DFT results

zinc antimonate (space group P3̄1m, trigonal) by r²SCAN shifted to the HSE06 gap -> n(0) 1.94, high-frequency dielectric constant 3.75, refractive index at 589 nm 1.97, static electronic birefringence 0.075, Δn(589 nm) 0.072, Abbe value 34